DyI3 (R-3): calculated and measured properties

Formation energy: calculated: rev-vdW-DF2 -1.411 eV/atom | lab: -607 kJ/mol, or -1.57 eV/atom (formation enthalpy, 298 K); -144.5 kcal/mol, or -1.567 eV/atom (formation enthalpy, 298 K); -620.5 kJ/mol, or -1.608 eV/atom (formation enthalpy, 298 K); -602 kJ/mol, or -1.56 eV/atom (formation enthalpy, 298 K)